Computed values

r2SCAN+U predicts that manganous fluoride (MnF2) (No. 137) has a largest sphere-integrated spin magnetic moment of 4.31 μB. Measurements on MnF2 (rutile, P42/mnm) find an ordered moment of 5 μB (for Mn).
DFT (r2SCAN) gives KVP2S7 (No. 5) a largest sphere-integrated spin magnetic moment of 1.70 μB.
DFT (r2SCAN) gives SrTiOsO6 (No. 5) a largest sphere-integrated spin magnetic moment of 0.80 μB.
r2SCAN+rVV10 gives PtV2Te6 (No. 12) a largest sphere-integrated spin magnetic moment of 0.63 μB.
r2SCAN+U gives KNi2(SeO4)2(OH)·H2O (No. 8) a largest sphere-integrated spin magnetic moment of 1.71 μB and an energy of the lowest competing magnetic order relative to the lowest altermagnetic order of -1.5 meV per magnetic atom.
r2SCAN+U gives AcCuPuO6 (No. 5) a largest sphere-integrated spin magnetic moment of 1.15 μB.
r2SCAN+rVV10 gives Tl2CeSnTe4 (No. 10) a largest sphere-integrated spin magnetic moment of 0.83 μB.
r2SCAN+U predicts that Li5CrO4 (No. 10) has a largest sphere-integrated spin magnetic moment of 2.46 μB.